Simulation summary

wurtzite AlN (P63mc), S on N's site next to Si on Al's site, charge +1, spin 1/2, about Cs symmetry, nucleus: Al with 4 N at 1.87 to 1.90 Å, 4.94 Å from the atom with the most spin, mean of 2 alike by PBEsol on HSE06 geometries (remark: the isotropic part lacks core polarization) => ²⁷Al Fermi contact coupling A<sub>iso</sub> 28.2 MHz, ²⁷Al anisotropic hyperfine constant b (A∥ = a + 2b) 1.10 MHz
α-alumina, gallium-magnesium pair (Ga<sub>Al</sub>–Mg<sub>Al</sub>), charge +1, spin 1, about C1 symmetry, nucleus: Al with 6 O at 1.82 to 1.99 Å, 6.59 Å from the atom with the most spin by PBEsol on HSE06 geometries (remark: the isotropic part lacks core polarization) => ²⁷Al Fermi contact coupling A<sub>iso</sub> -7.65 MHz, ²⁷Al anisotropic hyperfine constant b (A∥ = a + 2b) 0.19 MHz